First-principles data

At the DFT-PBEsol level, Y3Ta6ON11 (Cm) (far pair) (remark: doubtful: the reference from which the result counts may be unsound) shows a pair interaction energy (negative = attractive) of 1.039 eV.